A substitutional C dopant next to a substitutional Pt dopant in diamond cubic silicon (space group No. 227) (charge -1, spin 1/2, about Cs symmetry, nucleus: Si with 1 Pt at 2.34 Å and 3 Si at 2.36 to 2.41 Å, 2.34 Å from the atom with the most spin, mean of 2 alike) was studied in DD-PBE0 on HSE06 geometries, where its net spin on the atom (in its Voronoi cell) equals 0.046 electrons.